{"formula": "Sr2DyBiO6", "sg": "Fm-3m", "case": "under 4 GPa pressure", "xc": "DFT-PBEsol", "lattice parameter along the a axis [Å]": 8.411, "calculated density [g/cm³]": 7.173, "average nearest-neighbor distance [Å]": 2.263, "⟨d⟩ from the Sr site to its 12 NNs [Å]": 2.974}
{"formula": "BaMg2Ag4", "sg": "I4/mmm", "xc": "PBEsol+D3", "enthalpy of formation [eV/atom]": -0.27}
{"formula": "In3Se2", "sg": "R-3m", "xc": "DFT (LDA)", "volume [Å³ per atom]": 24.8}
{"formula": "KCdBiBr6", "sg": "P312", "xc": "PET-OMAD-S (machine-learned potential)", "compression modulus [GPa]": 12}
{"formula": "ZnCdO4", "sg": "P21/c", "xc": "DFT (r2SCAN)", "volume [Å³ per atom]": 11.0}
{"formula": "Ir2AgCuAl6", "sg": "P3m1", "xc": "rMS-RPBEl", "remark": "doubtful: it includes the strain energy of another functional's geometry", "enthalpy of formation [eV/atom]": -0.49}
{"formula": "Ba3CaO4", "sg": "Cmmm", "xc": "hybrid DFT (HSE06)", "calculated bandgap energy [eV]": 3.18}
{"formula": "Ba2HfTaO6", "sg": "P4/mmm", "case": "(110) plane strained biaxially by +1%", "xc": "DFT-PBEsol", "D(E) averaged from about 0.2 eV below to about 0.2 eV above EF [states/eV per atom]": 0.232, "total energy per atom referenced to zero strain [meV per atom]": 3.153, "avg. in-plane stress (+ = tension) [GPa]": 3.830}
{"formula": "C6H3Cl3", "sg": "C2/c", "case": "under 3 GPa pressure", "xc": "HSEsol", "calculated min. direct gap [eV]": 4.243, "hole effective mass (harmonic mean over directions) [m_e]": 1.409}
{"formula": "RbIBr2", "sg": "R-3m", "case": "keeping the KIBr2 lattice", "xc": "PBEsol+SOC", "calculated min. direct gap [eV]": 1.788}
{"formula": "SrMgYTaO6", "sg": "F-43m", "xc": "B3LYP", "calculated min. direct gap [eV]": 4.959}
{"formula": "HfIrFeB2", "sg": "I-4m2", "xc": "MACE-MPA-0 (machine-learned potential)", "volume [Å³ per atom]": 11.3}
{"formula": "Ru2CuAl3", "sg": "P4/mmm", "xc": "DFT (LDA)", "D(E) averaged from about 0.2 eV below to about 0.2 eV above EF [states/eV per atom]": 0.348}
{"formula": "Sn2GePb", "sg": "P-6m2", "case": "+1.6% biaxial strain in the (10-10) plane", "xc": "SevenNet-0 (machine-learned potential)", "total energy per atom referenced to zero strain [meV per atom]": 1.591, "avg. in-plane stress (+ = tension) [GPa]": 0.445}
{"formula": "Ba5P2OSe", "sg": "P4/mmm", "xc": "MACE-MPA-0 (machine-learned potential)", "c44 [GPa]": 16.12, "isotropic Poisson ratio (VRH)": 0.276, "longitudinal sound velocity vl (polycrystalline) [km s⁻¹]": 3.911, "transverse elastic wave velocity in the polycrystal [km s⁻¹]": 2.176, "Debye temperature from elastic wave velocities [K]": 222.1}
{"formula": "Y2P", "sg": "P4/nmm", "xc": "DFT-PBEsol", "lowest zone-center optical phonon frequency (negative if imaginary) [cm⁻¹]": 101.2}
{"formula": "Tl4F3Br", "sg": "Pmmm", "xc": "vdW-DF-cx", "volume [Å³ per atom]": 25.7}
{"formula": "VBO3", "sg": "R-3", "xc": "DFT (r2SCAN)", "remark": "not the ground state", "calculated density [g/cm³]": 4.053, "average nearest-neighbor distance [Å]": 1.510, "lattice parameter along the a axis [Å]": 4.630, "c-axis length [Å]": 14.53, "⟨d⟩ from the V site to its 6 NNs [Å]": 2.031}
{"formula": "SnPb4Se5", "sg": "R-3m", "case": "[1-100] axis strained uniaxially by -1.2%", "xc": "PET-MAD-S 1.6 (machine-learned potential)", "total energy per atom referenced to zero strain [meV per atom]": 0.631, "uniaxial stress (tension positive) [GPa]": -0.541}
{"formula": "Ag3PTe4", "sg": "P-43m", "xc": "HSEsol", "calculated bandgap energy [eV]": 0.00}
{"formula": "CaAuBi", "sg": "P4/nmm", "xc": "PET-OMat-S (machine-learned potential)", "remark": "without LO-TO splitting", "highest-frequency Γ mode without LO–TO splitting [cm⁻¹]": 159}
{"formula": "β-Li3N", "case": "shear strain of +3% between the [11-20] and [1-100] directions", "xc": "hybrid DFT (HSE06)", "me* [m_e]": 0.35}
{"formula": "D022 NbPd3", "sg": "I4/mmm", "case": "(001) plane strained biaxially by -1.2%", "xc": "PBEsol+DMFT", "maximum dynamically screened moment of a d shell in the paramagnetic state [Bohr magnetons]": 0.176, "largest instantaneous d-electron local moment [Bohr magnetons]": 1.768, "quasiparticle mass enhancement": 1.147}
{"formula": "GdCu2P2", "sg": "I4/mmm", "xc": "DFT-PBEsol", "volume [Å³ per atom]": 15.2}